Simulation summary

AgGaP2S6 (C2), sheet, 2 layers / LDA / ionization potential 5.80 eV
tetragonal Ba₉In₄ (I4/m, tetragonal), (101) slab, 16.2 Å film / LDA / density of states within about 0.2 eV of the Fermi level 1.069 states/eV per atom
monoclinic Ca₂MnBiO₆ (C2/m, monoclinic), (010) slab, 5.6 Å film / HSE06 (remark: not the ground state) / computed band gap 1.90 eV
cubic Pt₇Cu (Fm3̄m, cubic), Ni_Cu, 1 in 4 / PBEsol / density of states within about 0.4 eV of the Fermi level 1.252 states/eV per atom / spin polarisation near the Fermi level -8.56 % / largest spin moment on one atom 0.890 μB
rhombohedral ScMoO₂ (R3̄m, rhombohedral), (112̄0) slab, 4.5 Å film / vdW-DF-cx (remark: doubtful: a missing or small moment may come from starting with too little spin, or none) / work function 2.64 eV
Hf2AsP (R3m), neutral Hf vacancy (site 2 of 2), 52-atom cell / r2SCAN+SOC / density of states within about 0.4 eV of the Fermi level 0.238 states/eV per atom
hexagonal LaPtCu₄ (P6̄m2, hexagonal), Ni_Pt, 1 in 6 / r2SCAN / density of states within about 0.4 eV of the Fermi level 0.459 states/eV per atom
orthorhombic ordered Ge₀.₇₅Si₀.₂₅ (Pmc2₁, orthorhombic), (010) slab, 6.9 Å film, hydrogen-capped / LDA / electron affinity 3.63 eV
TaNi₃, (0001) slab, about 13 Å thick / BEEF-vdW / density of states within about 0.2 eV of the Fermi level 0.433 states/eV per atom
LiTl₂TiCl₆, (101̄0) slab, about 12 Å thick (on the ordered crystal's own axes), with Br for the outermost Cl / PBEsol / work function 4.11 eV
monoclinic W₂Ru₃Ir₃ (Pm, monoclinic), V_W⁰ (site 1 of 2), 32-atom cell / r2SCAN / density of states within about 0.4 eV of the Fermi level 0.732 states/eV per atom
Ti3Ta2Al2C3 (R-3m), neutral Ti vacancy (3-fold site), 40-atom cell, from the pure elements / HSE06 (remark: doubtful: it includes the strain energy of another functional's geometry) / defect formation energy 6.52 eV
tetragonal MoWIr₂Rh₆Ni₆ (I4̄2m, tetragonal) / MACE-MPA-0 (machine-learned potential) / bulk modulus 257 GPa
cubic V₂CrMn (Fm3̄m, cubic), (110) slab, 4.0 Å film / r2SCAN / computed band gap 0.00 eV
GeS2 (I-42d), Ir substituting for Ge, 10% Ir / DD-RSH-CAM / net spin moment of the cell 1 μB / largest spin moment on one atom 0.542 μB
Si3As4 (P-43m) / PBE0@PBE / computed widest gap near the Fermi level 1.530 eV / computed gap between filled and empty levels 1.530 eV